1. cubic Cu3AsS4 in P-43m, #215, (111) in-plane biaxial strain of +2%: GGA-PBEsol density of states within about 0.2 eV of the Fermi level 0.365 states/eV per atom, energy relative to the unstrained cell 6.028 meV/atom, mean in-plane stress, positive in tension 2.631 GPa
2. tetragonal BaCdAgGe2 in I-4m2, #119: BEEF-vdW density of states within about 0.2 eV of the Fermi level 0.279 states/eV per atom